Task: estimate the HSEsol result for monoclinic TaNb2MoC4 (tantalum niobium molybdenum carbide) (Cm).
Answer: density of states within about 0.2 eV of the Fermi level 0.191 states/eV per atom

Q: What does PBEsol give for monoclinic LuHfTi2N4 (lutetium hafnium titanium nitride) (P2/m)?
A: The density of states within about 0.2 eV of the Fermi level is 0.368 states/eV per atom.

Task: estimate the N12 result for trigonal V2WS2Se4 (P3m1) (+1.5% shear deformation between [11-20] and [1-100]).
Answer: density of states within about 0.2 eV of the Fermi level 0.508 states/eV per atom, spin polarisation near the Fermi level -3.84 % and largest spin moment on one atom 0.585 μB

Task: estimate the LDA result for tetragonal CaCoAgSi2 (calcium cobalt silver silicide) (I-4m2) (cell parameters taken from CaCoCuSi2).
Answer: density of states within about 0.2 eV of the Fermi level 0.710 states/eV per atom, spin polarisation near the Fermi level -1.27 % and largest spin moment on one atom 0.133 μB

Q: What does r²SCAN give for Ta4SnC2Se (P-6m2) (+3% uniaxial strain along [1-100])?
A: The density of states within about 0.2 eV of the Fermi level is 0.330 states/eV per atom and the uniaxial stress, positive in tension is 4.920 GPa.

Task: estimate the r²SCAN result for cubic Sr2MnNbO6 (strontium manganese niobium oxide) (Fm-3m) (input cell with Fm-3m symmetry).
Answer: density of states within about 0.2 eV of the Fermi level 0.166 states/eV per atom, spin polarisation near the Fermi level 100 % and largest spin moment on one atom 3.703 μB

Q: What does HISS give for tetragonal intermetallic MoCo4Al5 (P4/mmm) (remark: doubtful: the cells may be in different spin or electronic states, so their differences needn't come from the stated change)?
A: The density of states within about 0.2 eV of the Fermi level is 0.234 states/eV per atom.

Q: What does PBEsol give for cubic intermetallic CoW (Pm-3m) (remark: not the ground state)?
A: The density of states within about 0.2 eV of the Fermi level is 1.826 states/eV per atom, the mean Fermi velocity is 2.767 10⁵ m/s, the spin polarisation near the Fermi level is -39.57 % and the largest spin moment on one atom is 1.270 μB.

Q: What does PBEsol give for tetragonal CrFe5Si2 (chromium iron silicide) (I4/mmm) (cell parameters taken from CrFe5Al2) (remark: doubtful)?
A: The density of states within about 0.2 eV of the Fermi level is 0.894 states/eV per atom, the spin polarisation near the Fermi level is -16.59 %, the shear modulus (Hill average) is 99.00 GPa, the Young's modulus (Hill average) is 254.2 GPa, the elastic constant C11 is 343.8 GPa and the elastic constant C12 is 58.90 GPa.

Task: estimate the vdW-DF3-opt2 result for SrY4S5 (R-3m) (on the lattice of SrY4Se5) (remark: doubtful: the k-mesh, or the interpolation on it, may be too coarse).
Answer: density of states within about 0.2 eV of the Fermi level 0.381 states/eV per atom

Task: estimate the r²SCAN result for rhombohedral Ti2CoNiSi2 (titanium cobalt nickel silicide) (R3m) (ε_biax = +3% in the (0001) plane) (remark: doubtful: the average over energy may be far from the value at the Fermi level itself, and can even change the other way).
Answer: density of states within about 0.2 eV of the Fermi level 0.744 states/eV per atom

Task: estimate the PBEsol result for NaCd4Bi3 (P4/mmm).
Answer: density of states within about 0.2 eV of the Fermi level 0.407 states/eV per atom, elastic constant C11 47.57 GPa, elastic constant C12 13.81 GPa, elastic constant C13 28.48 GPa, elastic constant C33 68.73 GPa and elastic constant C44 -7.37 GPa

Task: estimate the LAK result for orthorhombic TiVGe2 (titanium vanadium germanide) (Pmm2) (ε_biax = -1.5% in the (100) plane).
Answer: density of states within about 0.2 eV of the Fermi level 0.601 states/eV per atom and mean Fermi velocity 4.228 10⁵ m/s

Task: estimate the AM05 result for rhombohedral intermetallic WFeCo4Al2 (R-3m).
Answer: density of states within about 0.2 eV of the Fermi level 0.957 states/eV per atom, spin polarisation near the Fermi level -28.70 % and largest spin moment on one atom 2.825 μB

Q: What does SG4 give for orthorhombic intermetallic V2Cu (Fmmm) (ε_biax = +2.4% in the (001) plane) (remark: doubtful: the k-mesh, or the interpolation on it, may be too coarse)?
A: The density of states within about 0.2 eV of the Fermi level is 0.898 states/eV per atom.

Q: What does vdW-DF2 give for trigonal VHfSe3Te (P3m1)?
A: The density of states within about 0.2 eV of the Fermi level is 0.479 states/eV per atom, the spin polarisation near the Fermi level is 82.87 % and the largest spin moment on one atom is 1.361 μB.

Task: estimate the EV93 result for monoclinic Pt2NbSe4Te2 (Cm) (-1% axial strain in the [010] direction).
Answer: density of states within about 0.2 eV of the Fermi level 0.462 states/eV per atom

Task: estimate the PBEsol result for orthorhombic intermetallic La3LuCu4Sn2 (Amm2).
Answer: density of states within about 0.2 eV of the Fermi level 0.610 states/eV per atom

Task: estimate the HSE06 result for trigonal intermetallic Pt2PdCo3 (P3m1).
Answer: density of states within about 0.2 eV of the Fermi level 0.472 states/eV per atom, spin polarisation near the Fermi level -45.59 % and largest spin moment on one atom 2.373 μB

Q: What does r²SCAN give for Sc5Sb (Cmmm) (at 0.5 GPa)?
A: The density of states within about 0.2 eV of the Fermi level is 1.509 states/eV per atom.

Task: estimate the HSE12 result for orthorhombic intermetallic TiTaIrNi5 (Pmm2) (ε_biax = -0.5% in the (010) plane) (remark: doubtful).
Answer: density of states within about 0.2 eV of the Fermi level 0.186 states/eV per atom

Q: What does PBEsol give for monoclinic intermetallic W4Ir3RhCo2 (C2) (remark: doubtful)?
A: The density of states within about 0.2 eV of the Fermi level is 0.894 states/eV per atom.

Q: What does LDA give for LaBi (P4/mmm) (at 6 GPa)?
A: The density of states within about 0.2 eV of the Fermi level is 0.482 states/eV per atom.

Task: estimate the mBEEF result for tetragonal intermetallic Fe5Ir4 (I4/mmm) (remark: not the ground state).
Answer: density of states within about 0.2 eV of the Fermi level 0.975 states/eV per atom, spin polarisation near the Fermi level -5.92 % and largest spin moment on one atom 2.775 μB

Task: estimate the r²SCAN result for tetragonal Al2Cu2NiPtTi2 (P-4m2).
Answer: density of states within about 0.2 eV of the Fermi level 0.435 states/eV per atom, shear modulus (Hill average) 59.13 GPa, Young's modulus (Hill average) 159.2 GPa, elastic constant C11 279.5 GPa, elastic constant C12 75.83 GPa and elastic constant C13 157.6 GPa

Q: What does rMS-RPBEl give for tetragonal La2Pd4Al3Si (lanthanum palladium aluminum silicide) (P-4m2) (ε_biax = +2.4% in the (100) plane)?
A: The density of states within about 0.2 eV of the Fermi level is 0.631 states/eV per atom, the energy relative to the unstrained cell is 10.79 meV/atom and the mean in-plane stress, positive in tension is 3.706 GPa.

Task: estimate the HSE06 result for monoclinic intermetallic ReAu3Cu (C2/c) ((100) in-plane biaxial strain of -3%, no out-of-plane cell relaxation).
Answer: density of states within about 0.2 eV of the Fermi level 0.263 states/eV per atom, spin polarisation near the Fermi level 30.43 % and largest spin moment on one atom 2.141 μB

Task: estimate the TM result for hexagonal Ti2Te (titanium telluride) (P63/mmc).
Answer: density of states within about 0.2 eV of the Fermi level 0.607 states/eV per atom

Task: estimate the LDA result for orthorhombic Zr4P3O (Cmmm).
Answer: density of states within about 0.2 eV of the Fermi level 0.533 states/eV per atom

Task: estimate the HSE06 result for orthorhombic intermetallic FeRhPtAu5 (Pmm2).
Answer: density of states within about 0.2 eV of the Fermi level 0.338 states/eV per atom, spin polarisation near the Fermi level -23.07 % and largest spin moment on one atom 3.686 μB

Task: estimate the r²SCAN result for monoclinic intermetallic SrNiCuAu (Pm) (ε_biax = +0.5% in the (100) plane).
Answer: density of states within about 0.2 eV of the Fermi level 0.462 states/eV per atom, energy relative to the unstrained cell 0.323 meV/atom and mean in-plane stress, positive in tension 0.536 GPa

Q: What does PBEsol give for Y4PdAu2Zn (R-3m) (+2% uniaxial strain along [11-20], other dimensions held)?
A: The density of states within about 0.2 eV of the Fermi level is 0.611 states/eV per atom, the energy relative to the unstrained cell is 3.553 meV/atom and the uniaxial stress, positive in tension is 2.543 GPa.